Computed values

According to ωB97X-D3(BJ), gaseous FeCl(CO)2⁻ (triplet, anion of: dicarbonylchloroiron) has a Fe-Cl distance of 2.252 Å, a Fe-C distance (center to ligand) of 1.807 Å, a C-Fe-C angle of 94 degrees and a C-Fe-Cl angle of 133 degrees.